DFT results

Crystal  Space group  Case  Theory  Remark  Result
YTiNbO6  P21/c  -  LDA  without LO-TO splitting  highest Γ-point phonon frequency 862 cm-1
elpasolite Cs2KInF6  Fm-3m  -  r2SCAN  -  calculated band-gap energy 6.58 eV
Ca2OsH6  #225  -  r2SCAN  -  atomic volume 10.4 Å³/atom
LiB2C2  #25  -  r2SCAN  -  atomic volume 9.0 Å³/atom
ordered In0.5Ga0.25Al0.25P  #121  -  r2SCAN  -  electronic dielectric constant 8.94; frequency of the lowest Γ-point optical mode 89 cm-1; highest zone-centre vibrational frequency including the LO shift 427 cm-1
MgPdAl  #63  -  r2SCAN  -  phonon contribution to the resistivity at T = 300 K along the best-conducting axis 8.19 μΩ·cm; ρ_max/ρ_min over crystal directions 1.96; electrical resistivity due to phonon scattering at 77 K, calculated with Ziman's formula and the r2SCAN functional 1.77 μΩ·cm; phonon-limited temperature coefficient of resistivity α (r2SCAN, 300 K) 0.36 % per K; Drude relaxation time at 300 K (r2SCAN) 11.2 fs; intraband plasma energy at the r2SCAN level 6.36 eV
Lu2AuN2  #139  -  r2SCAN  -  magnetic moment 0.00 μB/atom
hexagonal GST124  #166  -  r²SCAN+D4  -  atomic volume 31.2 Å³/atom
Y8C3I9  #12  -  r²SCAN+rVV10  -  ΔHf -1.28 eV/atom
LiGaTeS  Cc  -  r2SCAN  -  ρ 3.98 g cm⁻³; decomposition energy (negative if stable) 28 meV atom⁻¹; E_coh 3.35 eV/atom
CsK2Cu3As2  #166  gap: own, wavelength: 589, thickness: 500  r²SCAN+rVV10  -  calculated absorption onset offset E_onset − Eg 0.06 eV; calculated Kane energy at the minimum direct band gap 2.04 eV; index of refraction n for 589 nm light 3.26; optical birefringence at 589 nm 0.167
LiCaSb  #62  -  r²SCAN+rVV10  -  ρ 3.85 g cm⁻³; decomposition energy (negative if stable) -99 meV atom⁻¹; E_coh 3.32 eV/atom